Calculated properties

At the DFT-PBEsol level, Ag interface diffusion at the Cu(111) ∥ TaN(0001) CSL interface (WC-type TaN, Ta termination) (near-coincidence 4:3 cell, rotated through 30°, TaN layer under -0.6% and -0.6% in-plane strain) (remark: the same calculation in r2SCAN missed its lab check; an idealized interface) shows an activation energy Q for diffusion parallel to [1̄01], incl. any defect formation of 1.22 eV, an activation energy Q for diffusion parallel to [12̄1], incl. any defect formation of 1.22 eV, a change in diffusion activation energy from bulk to boundary (direction of lowest activation energy) of -0.70 eV and a difference between grain-boundary and bulk activation energies plus segregation energy (lowest-barrier direction) of -0.73 eV.
At the DFT-PBEsol level, grain boundary diffusion of Si along the Σ5 (210)[001] symmetric tilt grain boundary in fcc Rh (remark: the same calculation in r2SCAN missed its lab check) shows an activation energy Q for diffusion parallel to [001], incl. any defect formation of 1.59 eV, an activation energy Q for diffusion parallel to [12̄0], incl. any defect formation of 2.51 eV, a change in diffusion activation energy from bulk to boundary (direction of lowest activation energy) of -1.65 eV and a difference between grain-boundary and bulk activation energies plus segregation energy (lowest-barrier direction) of -2.60 eV.
According to DFT-PBEsol, Ga transport along the Σ11 (113)/[11̄0] symmetric tilt grain boundary in face-centred cubic Cu (remark: the same calculation in r2SCAN missed its lab check) has an activation energy Q for diffusion parallel to [11̄0], incl. any defect formation of 1.36 eV, an activation energy Q for diffusion parallel to [332̄], incl. any defect formation of 1.84 eV, a change in diffusion activation energy from bulk to boundary (direction of lowest activation energy) of -0.61 eV and a difference between grain-boundary and bulk activation energies plus segregation energy (lowest-barrier direction) of -0.73 eV.
According to DFT-PBEsol, Si GB diffusion in fcc Ir (along the Σ7 (321)[1̄11] symmetric tilt GB) (remark: the same calculation in r2SCAN missed its lab check) has an activation energy Q for diffusion parallel to [1̄11], incl. any defect formation of 2.52 eV, an activation energy Q for diffusion parallel to [14̄5], incl. any defect formation of 2.67 eV, a change in diffusion activation energy from bulk to boundary (direction of lowest activation energy) of -1.09 eV and a difference between grain-boundary and bulk activation energies plus segregation energy (lowest-barrier direction) of -2.04 eV.